Formula	Space group	Functional	Remark	ΔHf [eV atom⁻¹]	lab value
zirconium germanate	Pmn2_1, no. 31	PBEsol	-	-2.5	-
Ba2ZrTiO6	Fm-3m	PBE	-	-3.2	-
SbGe2	P2	PET-OMAD-S (machine-learned potential)	-	0.2	-
Sc4Ga3AlN8	Cm, no. 8	PBE	doubtful: it includes the strain energy of another functional's geometry	-1.1	-
MgGaAl14	R-3m, no. 166	LDA	doubtful	0.0	-
SrHfTe6	Amm2	LDA	doubtful: it includes the strain energy of another functional's geometry	-0.7	-
rhombohedral aluminum carbide	R-3m, no. 166	PBEsol	doubtful: it includes the strain energy of another functional's geometry	-0.1	formation enthalpy = -215.5 kJ/mol (298 K)
rutile VO2	P42/mnm	LDA	doubtful: it includes the strain energy of another functional's geometry	-2.8	formation enthalpy = -713 kJ/mol (tetragonal)
Ta2W2CN3	P3m1, no. 156	MACE-MPA-0 (machine-learned potential)	-	-0.5	-
Sr3HfNb2O9	Cmmm, no. 65	r²SCAN	-	-3.3	-
Si5GeSn4	Cm, no. 8	MS2	doubtful: it includes the strain energy of another functional's geometry	0.1	-
Au3Bi	Pmmn, no. 59	PET-MAD-S 1.6 (machine-learned potential)	doubtful: it relaxed to a cell whose proportions differ from the given one's by over 8%	0.0	-